| Compound | Case | Method | Remark | Initial-state O 1s binding-energy shift (relative to its element's mean in the defect-free film) [eV] | Initial-state O 1s binding-energy shift (relative to the same atom without the defect) [eV] |
|---|---|---|---|---|---|
| amorphous In-Zn mixed oxide with a molar In-to-Zn ratio of 1:1 | O atom (bonded to 1 In and 3 Zn; 3.15 Å from the defect) at interstitial H (charge +1; as a hydroxyl; nearest metals Zn at 2.5 Å, Zn at 2.5 Å, Zn at 2.5 Å, In at 2.7 Å and In at 2.8 Å) | r²SCAN | not checked against measurements; a learned potential made the glass; includes a lasting rearrangement of the glass; without the cell's charged background, about 0.2 eV higher per unit of positive charge; with the core hole its sign may differ | 0.80 | 0.29 |
| amorphous mixed oxide of indium, gallium and zinc in the atomic proportions 1:1:4 | O atom (bonded to 2 In and 2 Zn; 3.86 Å from the defect) at interstitial H (charge +1; as a hydroxyl; nearest metals Zn at 2.4 Å, Ga at 2.4 Å, Zn at 2.6 Å, In at 2.7 Å and Ga at 3.3 Å) | r²SCAN | not checked against measurements; a learned potential made the glass; includes a lasting rearrangement of the glass; without the cell's charged background, about 0.2 eV higher per unit of positive charge; with the core hole its sign may differ | 0.27 | 0.15 |
| amorphous mixed oxide of indium, gallium and zinc in the atomic proportions 3:2:1 | O atom (bonded to 1 In and 2 Ga; 2.69 Å from the defect) at interstitial H (charge +1; as a hydroxyl; nearest metals Ga at 2.3 Å, Zn at 2.5 Å, Ga at 2.7 Å, In at 2.7 Å and Ga at 3.0 Å) | r²SCAN | not checked against measurements; a learned potential made the glass; without the cell's charged background, about 0.2 eV higher per unit of positive charge; with the core hole its sign may differ | 0.51 | 0.31 |
| amorphous In-Ga oxide (In:Ga = 2:1) | O atom (bonded to 2 In and 1 Ga; 3.57 Å from the defect) at an O vacancy (charge +2; the missing O was bonded to 4 In; nearest metals In at 2.2 Å, In at 2.4 Å, In at 2.6 Å, In at 2.7 Å and In at 3.5 Å) | r²SCAN | not checked against measurements; a learned potential made the glass; without the cell's charged background, about 0.2 eV higher per unit of positive charge; with the core hole its sign may differ | -0.39 | -0.13 |
| amorphous Ga-Zn mixed oxide with a molar Ga-to-Zn ratio of 2:1 | O atom (bonded to 2 Ga and 1 Zn; 3.03 Å from the defect) at an O vacancy holding one H (charge +1; as H on metal; the missing O was bonded to 2 Ga and 1 Zn; nearest metals Ga at 1.6 Å, Zn at 1.9 Å, Ga at 2.1 Å, Zn at 3.4 Å and Zn at 3.7 Å) | r²SCAN | not checked against measurements; a learned potential made the glass; without the cell's charged background, about 0.2 eV higher per unit of positive charge; with the core hole its sign may differ | -0.32 | -0.28 |
| amorphous Ga-Zn mixed oxide with a molar Ga-to-Zn ratio of 5:1 | O atom (bonded to 2 Ga and 1 Zn; 3.28 Å from the defect) at interstitial H (charge +1; as a hydroxyl; nearest metals Ga at 2.4 Å, Zn at 2.5 Å, Zn at 2.5 Å, Ga at 2.6 Å and Ga at 2.8 Å) | r²SCAN | not checked against measurements; a learned potential made the glass; without the cell's charged background, about 0.2 eV higher per unit of positive charge; with the core hole its sign may differ | -0.29 | 0.17 |
| amorphous In-Zn oxide (In:Zn = 5:1) | O atom (bonded to 4 In; 2.78 Å from the defect) at an O vacancy holding two H (charge 0; as two H on metals; the missing O was bonded to 2 In and 1 Zn; nearest metals Zn at 2.0 Å, In at 2.2 Å, In at 2.5 Å, Zn at 2.7 Å and In at 3.5 Å) | r²SCAN | not checked against measurements; a learned potential made the glass; includes a lasting rearrangement of the glass; with the core hole its sign may differ | -0.19 | -0.16 |
| amorphous mixed oxide of indium, gallium and zinc in the atomic proportions 3:1:1 | O atom (bonded to 3 In and 1 Zn; 3.91 Å from the defect) at an O vacancy holding one H (charge -1; as H on metal; the missing O was bonded to 2 In and 2 Zn; nearest metals Zn at 1.7 Å, In at 1.9 Å, Zn at 2.2 Å, In at 2.4 Å and Zn at 3.3 Å) | r²SCAN | not checked against measurements; a learned potential made the glass; it may ionize in a larger cell; metals trap two of the electrons, and in HSE06 such forms are almost never as stable as charge +1; without the cell's charged background, about 0.2 eV higher per unit of positive charge; with the core hole its sign may differ | 0.44 | -0.01 |
| amorphous mixed oxide of indium, gallium and zinc in the atomic proportions 1:1:2 | O atom (bonded to 1 In, 1 Ga and 1 Zn; 3.50 Å from the defect) at an O vacancy holding two H (charge +2; as one H on metal and a hydroxyl; the missing O was bonded to 2 In and 2 Zn; nearest metals Zn at 1.9 Å, In at 2.2 Å, In at 2.5 Å, Zn at 2.6 Å and Ga at 3.3 Å) | r²SCAN | not checked against measurements; a learned potential made the glass; without the cell's charged background, about 0.2 eV higher per unit of positive charge; with the core hole its sign may differ | -0.26 | 0.07 |
| amorphous Ga-Zn mixed oxide with a molar Ga-to-Zn ratio of 1:5 | O atom (bonded to 2 Ga and 1 Zn; 2.77 Å from the defect) (the higher in shift of 2 such) at an O vacancy holding two H (charge 0; as two H on metals; the missing O was bonded to 1 Ga and 3 Zn; nearest metals Zn at 1.6 Å, Ga at 2.0 Å, Zn at 2.2 Å, Zn at 2.3 Å and Ga at 3.3 Å) | r²SCAN | not checked against measurements; a learned potential made the glass; with the core hole its sign may differ | 0.05 | -0.09 |
| amorphous In-Ga oxide (In:Ga = 1:1) | O atom (bonded to 1 In and 2 Ga; 3.33 Å from the defect) at interstitial H (charge +1; as a hydroxyl; nearest metals In at 2.7 Å, In at 2.7 Å, In at 2.8 Å, Ga at 3.0 Å and Ga at 3.4 Å) | r²SCAN | not checked against measurements; a learned potential made the glass; without the cell's charged background, about 0.2 eV higher per unit of positive charge; with the core hole its sign may differ | 0.21 | 0.06 |
| amorphous mixed oxide of indium, gallium and zinc in the atomic proportions 2:1:3 | O atom (bonded to 1 In and 2 Zn; 3.32 Å from the defect) at an O vacancy (charge 0; the missing O was bonded to 1 Ga and 2 Zn; nearest metals Ga at 1.4 Å, Zn at 1.5 Å, Zn at 2.1 Å, Zn at 3.1 Å and In at 3.5 Å) | r²SCAN | not checked against measurements; a learned potential made the glass; with the core hole its sign may differ | -0.72 | -0.05 |
| amorphous mixed oxide of indium, gallium and zinc in the atomic proportions 4:1:1 | O atom (bonded to 4 In; 2.79 Å from the defect) at an O vacancy (charge 0; the missing O was bonded to 4 In; nearest metals In at 1.6 Å, In at 1.9 Å, In at 2.0 Å, In at 2.7 Å and In at 3.6 Å) | r²SCAN | not checked against measurements; a learned potential made the glass; with the core hole its sign may differ | 0.46 | 0.15 |
| amorphous InGaZnO4 | O atom (bonded to 2 In and 2 Zn; 2.48 Å from the defect) at an O vacancy holding one H (charge -1; as H on metal; the missing O was bonded to 2 In and 1 Zn; nearest metals In at 1.8 Å, In at 1.9 Å, Zn at 2.2 Å, Ga at 2.8 Å and Ga at 3.0 Å) | r²SCAN | not checked against measurements; a learned potential made the glass; the structure isn't a minimum in HSE06; it may ionize in a larger cell; metals trap two of the electrons, and in HSE06 such forms are almost never as stable as charge +1; without the cell's charged background, about 0.2 eV higher per unit of positive charge; with the core hole its sign may differ | -0.17 | 0.13 |
| amorphous In-Ga mixed oxide with a molar In-to-Ga ratio of 3:1 | O atom (neighbours Ga at 1.86 Å (which has 4 O), In at 2.07 Å (6 O), In at 2.09 Å (6 O); 2.92 Å from the defect) at an O vacancy (charge +2; the missing O was bonded to 4 In; nearest metals In at 2.5 Å, In at 2.6 Å, In at 2.7 Å, In at 2.8 Å and Ga at 2.9 Å) | r²SCAN | not checked against measurements; a learned potential made the glass; without the cell's charged background, about 0.2 eV higher per unit of positive charge; with the core hole its sign may differ | -0.25 | -0.63 |
| amorphous mixed oxide of indium, gallium and zinc in the atomic proportions 5:1:3 | O atom (bonded to 2 In and 2 Zn; 3.23 Å from the defect) at interstitial H (charge -1; as H on metal; nearest metals In at 1.8 Å, In at 1.9 Å, Zn at 2.7 Å, Zn at 3.4 Å and In at 3.4 Å) | r²SCAN | not checked against measurements; a learned potential made the glass; usually not the lowest form at this charge; includes a lasting rearrangement of the glass; without the cell's charged background, about 0.2 eV higher per unit of positive charge; with the core hole its sign may differ | -0.06 | 0.01 |
| amorphous mixed oxide of indium, gallium and zinc in the atomic proportions 1:4:1 | O atom (bonded to 1 Ga and 2 Zn; 3.91 Å from the defect) at an O vacancy (charge 0; the missing O was bonded to 2 Ga and 1 Zn; nearest metals Ga at 1.5 Å, Ga at 1.6 Å, Zn at 2.2 Å, Zn at 3.6 Å and Zn at 3.6 Å) | r²SCAN | not checked against measurements; a learned potential made the glass; with the core hole its sign may differ | -0.54 | 0.12 |
| amorphous Ga-Zn mixed oxide with a molar Ga-to-Zn ratio of 1:1 | O atom (of a hydroxyl; neighbours Ga at 2.05 Å (which has 3 O), Zn at 2.08 Å (4 O), Ga at 2.15 Å (5 O); H at 0.967 Å; 0.97 Å from the defect) at interstitial H (charge -1; as a hydroxyl; nearest metals Ga at 2.5 Å, Ga at 2.6 Å, Zn at 2.6 Å, Zn at 2.9 Å and Zn at 3.4 Å) | r²SCAN | not checked against measurements; a learned potential made the glass; metals trap two of the electrons; includes a lasting rearrangement of the glass; without the cell's charged background, about 0.2 eV higher per unit of positive charge; with the core hole its sign may differ | 0.77 | 1.28 |
| amorphous In-Ga-Zn oxide (In:Ga:Zn = 2:3:1) | O atom (bonded to 2 In and 1 Ga; 3.62 Å from the defect) at an O vacancy holding two H (charge 0; as two H on metals; the missing O was bonded to 1 In and 2 Ga; nearest metals In at 1.9 Å, Ga at 2.0 Å, Ga at 2.5 Å, Ga at 3.2 Å and Ga at 3.6 Å) | r²SCAN | not checked against measurements; a learned potential made the glass; includes a lasting rearrangement of the glass; with the core hole its sign may differ | 0.00 | 0.03 |
| amorphous In-Ga-Zn oxide (In:Ga:Zn = 10:1:1) | O atom (bonded to 3 In and 1 Ga; 3.07 Å from the defect) at interstitial H (charge -1; as H on metal; nearest metals In at 1.8 Å, Zn at 2.7 Å, In at 2.9 Å, In at 3.3 Å and Ga at 3.3 Å) | r²SCAN | not checked against measurements; a learned potential made the glass; the structure isn't a minimum in HSE06; usually not the lowest form at this charge; without the cell's charged background, about 0.2 eV higher per unit of positive charge; with the core hole its sign may differ | 0.08 | 0.02 |
| amorphous In-Zn mixed oxide with a molar In-to-Zn ratio of 1:2 | O atom (bonded to 1 In and 3 Zn; 3.45 Å from the defect) at interstitial H (charge +1; as a hydroxyl; nearest metals Zn at 2.3 Å, Zn at 2.4 Å, Zn at 2.6 Å, Zn at 2.6 Å and Zn at 2.6 Å) | r²SCAN | not checked against measurements; a learned potential made the glass; without the cell's charged background, about 0.2 eV higher per unit of positive charge; with the core hole its sign may differ | 0.31 | 0.12 |
| amorphous In-Zn oxide (In:Zn = 1:3) | O atom (bonded to 1 In and 3 Zn; 2.88 Å from the defect) at an O vacancy (charge 0; the missing O was bonded to 2 In and 2 Zn; nearest metals Zn at 1.8 Å, In at 2.2 Å, In at 2.2 Å, Zn at 2.4 Å and Zn at 3.1 Å) | r²SCAN | not checked against measurements; a learned potential made the glass; it may ionize in a larger cell; with the core hole its sign may differ | 0.61 | 0.10 |
| glassy In₂O₃ | O atom (bonded to 3 In; 3.74 Å from the defect) at interstitial H (charge +1; as a hydroxyl; nearest metals In at 2.4 Å, In at 2.6 Å, In at 2.7 Å, In at 2.9 Å and In at 3.0 Å) | r²SCAN | not checked against measurements; a learned potential made the glass; without the cell's charged background, about 0.2 eV higher per unit of positive charge; with the core hole its sign may differ | 0.12 | 0.20 |
| amorphous In-Ga mixed oxide with a molar In-to-Ga ratio of 1:5 | O atom (bonded to 1 In and 2 Ga; 3.74 Å from the defect) at an O vacancy holding two H (charge 0; as two H on metals; the missing O was bonded to 3 Ga; nearest metals Ga at 1.9 Å, Ga at 2.0 Å, Ga at 2.1 Å, Ga at 3.7 Å and Ga at 3.9 Å) | r²SCAN | not checked against measurements; a learned potential made the glass; with the core hole its sign may differ | -0.36 | 0.11 |
| amorphous mixed oxide of indium, gallium and zinc in the atomic proportions 1:3:2 | O atom (bonded to 1 In, 1 Ga and 1 Zn; 3.79 Å from the defect) at an O vacancy with one H 2.5 Å away (charge -1; as H on metal; the missing O was bonded to 2 In, 1 Ga and 1 Zn; the metals nearest to the vacant site are In at 1.8 Å, In at 1.9 Å, Ga at 2.3 Å, Zn at 2.5 Å and Zn at 3.7 Å) | r²SCAN | not checked against measurements; a learned potential made the glass; metals trap two of the electrons, and in HSE06 such forms are almost never as stable as charge +1; without the cell's charged background, about 0.2 eV higher per unit of positive charge; with the core hole its sign may differ | -0.08 | -0.02 |
| amorphous mixed oxide of indium, gallium and zinc in the atomic proportions 1:2:1 | O atom (bonded to 1 In and 2 Zn; 2.15 Å from the defect) at interstitial H (charge +1; as a hydroxyl; nearest metals Ga at 2.5 Å, In at 2.7 Å, In at 3.0 Å, Zn at 3.0 Å and Ga at 3.1 Å) | r²SCAN | not checked against measurements; a learned potential made the glass; without the cell's charged background, about 0.2 eV higher per unit of positive charge; with the core hole its sign may differ | 0.03 | 0.30 |
| glassy Ga₂O₃ | O atom (bonded to 3 Ga; 3.66 Å from the defect) at an O vacancy (charge 0; the missing O was bonded to 3 Ga; nearest metals Ga at 2.1 Å, Ga at 2.1 Å, Ga at 2.3 Å, Ga at 3.0 Å and Ga at 3.2 Å) | r²SCAN | not checked against measurements; a learned potential made the glass; with the core hole its sign may differ | 0.15 | 0.08 |
| amorphous Ga-Zn mixed oxide with a molar Ga-to-Zn ratio of 1:2 | O atom (bonded to 1 Ga and 3 Zn; 2.89 Å from the defect) at an O vacancy (charge 0; the missing O was bonded to 1 Ga and 3 Zn; nearest metals Zn at 1.7 Å, Zn at 1.8 Å, Zn at 1.9 Å, Ga at 3.0 Å and Zn at 3.2 Å) | r²SCAN | not checked against measurements; a learned potential made the glass; includes a lasting rearrangement of the glass; with the core hole its sign may differ | -0.25 | -0.25 |
| amorphous mixed oxide of indium, gallium and zinc in the atomic proportions 1:3:6 | O atom (bonded to 2 In and 2 Zn; 2.38 Å from the defect) at an O vacancy holding two H (charge +2; as one H on metal and a hydroxyl; the missing O was bonded to 1 Ga and 3 Zn; nearest metals Ga at 1.6 Å, Zn at 2.1 Å, Zn at 2.1 Å, Zn at 2.6 Å and In at 3.4 Å) | r²SCAN | not checked against measurements; a learned potential made the glass; without the cell's charged background, about 0.2 eV higher per unit of positive charge; with the core hole its sign may differ | 0.36 | 0.44 |
| amorphous In-Zn oxide (In:Zn = 1:5) | O atom (bonded to 1 In and 3 Zn; 2.70 Å from the defect) at interstitial H (charge +1; as a hydroxyl; nearest metals Zn at 2.2 Å, Zn at 2.4 Å, Zn at 2.4 Å, Zn at 2.7 Å and In at 2.7 Å) | r²SCAN | not checked against measurements; a learned potential made the glass; includes a lasting rearrangement of the glass; without the cell's charged background, about 0.2 eV higher per unit of positive charge; with the core hole its sign may differ | 0.18 | -0.05 |
| amorphous In-Ga-Zn oxide (In:Ga:Zn = 2:1:1) | O atom (bonded to 2 In and 2 Zn; 3.07 Å from the defect) at an O vacancy holding one H (charge +1; as H on metal; the missing O was bonded to 3 In and 1 Zn; nearest metals In at 2.0 Å, Zn at 2.0 Å, In at 2.3 Å, In at 2.4 Å and Ga at 3.2 Å) | r²SCAN | not checked against measurements; a learned potential made the glass; without the cell's charged background, about 0.2 eV higher per unit of positive charge; with the core hole its sign may differ | -0.38 | 0.08 |